We ran PBEsol on r²SCAN geometries on W migration by the vacancy mechanism in Ta2C in P-3m1 (on Ta's site, paired with a vacancy of Ta, rich limits set by the pure elements or spontaneous vacancies, ignoring other compounds) (remark: the same calculation in r2SCAN missed its lab check; diffusion in real samples may be far faster) and found that its activation energy of diffusion with equilibrium vacancies (Ta-rich) is 9.48 eV and its activation energy of diffusion with equilibrium vacancies (C-rich) is 8.48 eV. When the reaction O-H* + RuO4 → O-RuO3(OH)* at a full inhibitor layer of (dimethylamino)trimethylsilane (bound by SiMe3(NMe2) + H* → SiC3H9* + C2H7N; 2.8 per nm²) on amorphous SiO<sub>2</sub> surface bearing 4.1 OH groups per nm² (supercell area 1.45 nm², p<sub>gas</sub> = 10 Pa) is calculated with transition-state theory on rev-vdW-DF2//r²SCAN+rVV10 (remark: not checked against measurements; one patch of a glass that a learned potential made; the slab has a lower form; with estimated vibrations), the log10 of the rate constant of the reaction from the adsorbed state in s⁻¹ (250 °C) is -5.3. When the reaction Ni(CH2CHCH2)(Cp)* → Ni(CH2CHCH2)* + (Cp)* on Al/Ni-terminated NiAl(110) precovered with 12.8 Al per nm² (0.94 nm² cell) is calculated with harmonic transition-state theory on optB88-vdW//rev-vdW-DF2 (remark: the same calculation in rev-vdW-DF2 missed its lab check on clean surfaces' barriers; DFT didn't follow the whole path), the log10 of the forward rate constant in s⁻¹ (200 °C) is 8.7, the log10 of the forward rate constant in s⁻¹ (300 °C) is 9.5, the log10 of the forward rate constant in s⁻¹ (400 °C) is 10.0 and the log10 of the reaction probability per collision from the gas (300 °C) is -0.7. We ran PBE0-D3(BJ)//ωB97X-D3(BJ) on the dissociative attachment process e + BH(NH<sub>3</sub>) → H⁻ + B(NH<sub>3</sub>) in the gas phase (remark: not checked against measurements; a ground state's spin is unsure) and found that its thermochemical threshold energy at 0 K is 2.88 eV. When the recoil ejection of O from the surface of initially bare TiN(100), then modified (N replaced by O: 5.6 per nm²) (outward normal impulse on the oxygen atom, bound to the surface via 5 titanium neighbors and recessed 0.16 Å from the highest atom, recoil energy 9.549 eV, one trajectory in a 0.71 nm² cell at 0 K) is calculated with r²SCAN molecular dynamics, the kinetic energy of the O along the normal (at 5.07 fs) is 9.06 eV, the kinetic energy of the O along the normal (at 10.37 fs) is 7.82 eV, the kinetic energy of the O along the normal (at 15.19 fs) is 6.33 eV, the kinetic energy of the O along the normal (at 21.84 fs) is 4.36 eV, the kinetic energy of the O along the normal (at 29.98 fs) is 2.88 eV and the kinetic energy of the O along the normal (at 38.12 fs) is 2.11 eV. We ran GGA-PBEsol on vacancies created by randomly removing Lu atoms in LuSi in Cmcm, no. 63 (defect-to-lattice-site ratio 6.2:100, corresponding to 12% of the lutetium positions) and found that its density is 7.75 g/cm³ and its volume change from the perfect crystal with as many sites (uncertain by 0.5 points or more) is -0.9 %. When AlMe2(OiPr) adsorbed on Si(100)-(2×1), with one F on each dimer atom (coverage 0.85 per nm², intact) is calculated with r²SCAN+rVV10 (remark: at best metastable, as a reacted form is lower in r2SCAN+rVV10), the shortest bond from adsorbate Al to surface F is 1.86 Å, the shortest bond from adsorbate O to surface Si is 1.76 Å, the largest change in Al-O bond length on adsorption is 0.190 Å, the largest change in C-O bond length on adsorption is 0.111 Å and the largest change in C-C bond length on adsorption is -0.012 Å. When a substitutional antimony impurity at the magnesium site in MgO is calculated with G0W0 from r²SCAN + r²SCAN relaxation energies (remark: a charge may not be stable; the host's gap may be too narrow; not converged with the cell's size; not checked against measurements), the transition level above valence band (+1/0) is 6.87 eV and the transition level above valence band (0/-1) is 6.84 eV. We ran DD-r²SCAN on F on O's site next to a vacancy of O in monoclinic HfO2 in P21/c (on the O site with 3 Hf neighbours at a mean 2.08 Å and the O site with 3 Hf neighbours at a mean 2.08 Å, net spin 0 μB at charge +3 and 1 μB at charge +2) (remark: the pair isn't bound at some charges; such values missed their lab check) and found that its relaxation energy (charge +3, from the geometry of charge +2) is 1.34 eV, its Huang Rhys factor (charge +3, from the geometry of charge +2) is 45, its effective phonon energy (charge +3, along the +3/+2 configuration coordinate) is 26 meV, its relaxation energy (charge +2, from the geometry of charge +3) is 1.35 eV, its Huang Rhys factor (charge +2, from the geometry of charge +3) is 44 and its effective phonon energy (charge +2, along the +3/+2 configuration coordinate) is 27 meV. When MoO2Cl2 adsorbed on Co(0001) (clean surface) (surface cell area 0.84 nm²) is calculated with transition-state theory on rev-vdW-DF2//r²SCAN+rVV10 (remark: this method missed its lab check on desorption), the Arrhenius activation energy of molecular desorption (250 °C) is 2.14 eV, the log10 of the rate constant of molecular desorption in s⁻¹ (150 °C) is -7.8, the log10 of the rate constant of molecular desorption in s⁻¹ (250 °C) is -2.9, the log10 of the rate constant of molecular desorption in s⁻¹ (350 °C) is 0.3 and the log10 of the rate constant of molecular desorption in s⁻¹ (450 °C) is 2.7. We ran rev-vdW-DF2 on TDMAH adsorbed on clean Ti(0001) (molecular adsorption, coverage 0.84 nm⁻²) (remark: the program warned about an electronic state; may include a change of the slab's magnetic state; at best metastable, as a reacted form is lower in r2SCAN+rVV10) and found that its shortest bond from adsorbate Hf to surface Ti is 2.92 Å. We ran harmonic transition-state theory on r²SCAN+rVV10//rev-vdW-DF2 on the decomposition of surface-bound CH<sub>3</sub>CO to surface-bound CH<sub>2</sub>CO and hydrogen adatom on Ru(0001) (remark: the same calculation in rev-vdW-DF2 missed its lab check on barriers) and found that its log10 of the forward rate constant in s⁻¹ (200 °C) is 9.2, its log10 of the forward rate constant in s⁻¹ (300 °C) is 9.7, its log10 of the forward rate constant in s⁻¹ (400 °C) is 10.0 and its log10 of the backward rate constant in s⁻¹ (300 °C, per site at unit coverages) is 6.9. When substitutional Zr on one Si site 3.0 Å below the Si-terminated NiSi<sub>2</sub>(111) surface is calculated with RPBE on rescaled rev-vdW-DF2 geometries (remark: the same calculation in rev-vdW-DF2 missed its lab check on pure metals), the substitution energy (Zr taken from solid Zr, Si returned to solid Si) is -0.20 eV and the segregation energy (from the like site 4.6 Å deep, negative if this site is favored) is -0.33 eV. We ran r²SCAN+rVV10 on Co cluster with 4 atoms on Cu(100) (most favorable adsorption geometry found, cluster unreacted with the surface) (remark: this method missed its lab check; the reference is hcp Co, though this method puts fcc lower) and found that its energy per atom relative to the bulk metal is 1.04 eV. When a substitutional gallium impurity at the carbon site in 3C-SiC in F-43m, no. 216 (q = +2, S = 3/2, without phonon–carrier scattering, n<sub>def</sub> = 1×10²⁰ cm⁻³) is calculated with r²SCAN + T-matrix and Boltzmann transport (remark: this method missed its lab check on dopants that give free carriers; the defect's scattering is probably a little low; leaves out scattering by the defect's spin or reorientation), the mean phonon-defect scattering rate (2 THz) is 0.69 ns⁻¹, the mean phonon-defect scattering rate (3 THz) is 8.1 ns⁻¹, the mean phonon-defect scattering rate (4 THz) is 390 ns⁻¹, the mean phonon-defect scattering rate (6 THz) is 60 ns⁻¹, the mean phonon-defect scattering rate (8 THz) is 120 ns⁻¹ and the mean phonon-defect scattering rate (12 THz) is 120 ns⁻¹. When TiRe in Pm-3m (r2SCAN structure) is calculated with r²SCAN with spin–orbit coupling, the ballistic conductance per area (across the (001) plane) is 1.17 ×10¹⁵ S/m², the ballistic conductance per area (across the (110) plane) is 1.10 ×10¹⁵ S/m² and the ballistic conductance per area (across the (111) plane) is 1.11 ×10¹⁵ S/m².